## Si2CN4 [Aea2], Mo on Si's site
DD-RSH-CAM results
Mo–N nearest-neighbour bond length for charge -1: 2.03 Å
Δr(Mo) from the lattice site, q = -1: 0.41 Å
Mo–N nearest-neighbour bond length for charge -2: 2.09 Å
Δr(Mo) from the lattice site, q = -2: 0.64 Å
Mo–N nearest-neighbour bond length for charge -4: 1.84 Å
Δr(Mo) from the lattice site, q = -4: 0.96 Å